DFT results

When orthorhombic LuZnSn (space group Ima2) is calculated with DFT-r2SCAN, the density of states within about 0.2 eV of the Fermi energy is 0.501 states/eV per atom.

We ran PET-MAD-S 1.6 (machine-learned potential) on trigonal Ga2NAs (space group P3m1) (at 5 GPa) and found that its average volume per atom is 16 Å3/atom.